Simulation summary

substitutional nickel impurity at the Σ5 (210)[001] symmetric tilt grain boundary in face-centered cubic copper, 1 Ni/(0.14 nm² GB), tension ⊥ GB, T = 0 K, fixed lateral cell, 30-site bicrystal, min. width 3.6 Å, GB–GB distance 12 Å, ε vs. clean bicrystal length, tension > 0 by DFT-r2SCAN (remark: the boundary hardly binds this guest, so it's unlikely to reach this coverage) → tensile stress at 16.5% strain 19.0 GPa
substitutional mercury impurity at the Σ5 (210)[001] symmetric tilt grain boundary in face-centered cubic aluminum, 1 Hg/(0.18 nm² GB), tension ⊥ GB, T = 0 K, fixed lateral cell, 32-site bicrystal, min. width 4.0 Å, GB–GB distance 15 Å, ε vs. clean bicrystal length, tension > 0 by DFT-r2SCAN (remark: not fully relaxed) → tensile stress at 15% strain 3.7 GPa, tensile stress at 18% strain 2.8 GPa